Simulation summary

* triclinic C16H17ClN4OS [No. 2]: r2SCAN+rVV10 mh* along a 4.0 mₑ
* monoclinic WCrLaCaO6 [No. 7]: r2SCAN+U shifted to the HSE06 gap n∞ 2.38, optical permittivity ε_opt 5.66, n at 589 nm 2.16, birefringence in the long-wavelength limit 0.065, 589 nm birefringence 0.230, photon energy at which the direct absorption coefficient reaches 1 μm⁻¹ 1.58 eV
* tetragonal calcium silver antimonide (Ca2AgSb) [No. 123]: r2SCAN+rVV10 spectral reflectance R(λ) at 450 nm 44 %, spectral reflectance R(λ) at 550 nm 39 %, spectral reflectance R(λ) at 633 nm 46 %, spectral reflectance R(λ) at 650 nm 49 %
* La2Ru2Zn3 [C2/m]: DFT (r2SCAN) stiffness matrix element C44 61.5 GPa, stiffness matrix element C55 43.4 GPa, stiffness matrix element C66 28.0 GPa, stiffness matrix element C15 -0.6 GPa, stiffness matrix element C25 6.5 GPa, stiffness matrix element C35 14.6 GPa
* rhombohedral CoSbS2 [No. 166]: DFT (r2SCAN) S 3p PDOS per atom integrated over occupied states 4.5, sulfur 3p band centre (filled states only, Fermi level at zero) -4.31 eV
* monoclinic barium chromium oxide (Ba2CrO4) [No. 14]: r2SCAN+U mh* along a 4.6 mₑ, hole eff. mass (b direction) 17 mₑ, effective mass of holes along c* 32 mₑ
* rhombohedral MoPd2Au intermetallic [No. 166]: DFT (r2SCAN) real relative permittivity (n² − k²) at 633 nm -8.6, dielectric loss factor ε″ at 633 nm wavelength 24
* monoclinic copper aluminum bromide (Cu2AlBr6) [No. 12]: r2SCAN+U+rVV10 electric field gradient (EFG) Vzz at aluminum nuclei 1.03 ×10²¹ V/m², Al-site field-gradient asymmetry parameter 0.27, Al NQCC (absolute value) 3.65 MHz, highest zero-field quadrupole resonance frequency of the Al nuclei 1.08 MHz